* Cd2AsPSe6 (#146): HSE06@PBE calculated direct band gap 1.719 eV